Simulation summary

Formula  Symmetry  Functional  Remark  E_mix (ref. Si2N2O and Ge2N2O, both Cmc21) [meV atom⁻¹]
Si3GeN4O2  No. 1  B3LYP  doubtful: it includes the strain energy of another functional's geometry  2.739